Simulation summary

compound & space group & method & remark & maximum zone-center phonon frequency (no LO-TO splitting) [1/cm] \\
\hline
trigonal MgZn2PAs & P3m1 & PBEsol & without LO-TO splitting & 263 \\
rhombohedral BaHgS2 & R-3m & PBEsol & without LO-TO splitting & 371 \\